DFT results

Crystal  Method  Remark  Result
Ti$_{2}$Ga$_{3}$ on an InGaAs$_{2}$(110) substrate  r2SCAN with HSE06 band edges  this method failed its lab check  Schottky barrier to the conduction band -0.19 eV; Schottky barrier to the valence band 0.71 eV
NiGe on a GaAs(110) substrate  r²SCAN  -  interface energy E$_{int}$ 1.18 J m-2
GaAs(110)/ZnSiAs$_{2}$(110) interface  r2SCAN+rVV10 with dielectric-dependent hybrid r2SCAN band edges  not checked against measurements  barrier height for holes going from the film to the substrate 0.13 eV; barrier height for electrons going from the substrate to the film -0.29 eV
ZrSi on a Ga$_{2}$AsP(001) substrate  r2SCAN with HSE06 band edges  this method failed a lab check: a barrier's change between two contacts on one III–V crystal; this method failed a lab check: a barrier's change between two nitrides or other such compounds on Si or Ge  Schottky barrier to the conduction band 0.93 eV; Schottky barrier to the valence band 0.88 eV